{"compound": "Ba9Sc2Si6O24", "space_group": "R-3", "method": "r²SCAN", "highest polar longitudinal optical phonon frequency [cm-1]": 1061}
{"compound": "Na4NiTeO6", "space_group": "P-1", "method": "r2SCAN+U and HSE06", "electronic dielectric constant": 3.02, "ionic contribution to the dielectric constant": 7.21, "refractive index": 1.74, "optical birefringence": 0.131, "reflectivity below the band gap": 0.073, "electronic dipole polarizability [Å³ per formula unit]": 13.2}